VCrNi8 [P4/m], +2.4% biaxial strain in the (001) plane
functional: SevenNet-0 (machine-learned potential)
energy relative to the unstrained cell: 5.238 meV/atom
mean in-plane stress, positive in tension: 3.094 GPa

CeSnO4 [P4/mmm], -4.5% biaxial strain in the (001) plane, other dimensions held
functional: r2SCAN+D3(BJ)-ATM
energy relative to the unstrained cell: 87.86 meV/atom
mean in-plane stress, positive in tension: -28.46 GPa

orthorhombic silicon disulfide, under uniaxial strain of +1.5% in the [100] direction
functional: rVV10
remark: doubtful: it relaxed to a cell whose proportions differ from the given one's by over 8%
energy relative to the unstrained cell: 0.104 meV/atom
uniaxial stress, positive in tension: 0.092 GPa

silicon [Ia3̄], +0.5% (111) biaxial strain
functional: PET-MAD-S 1.6 (machine-learned potential)
energy relative to the unstrained cell: 0.605 meV/atom
mean in-plane stress, positive in tension: 0.990 GPa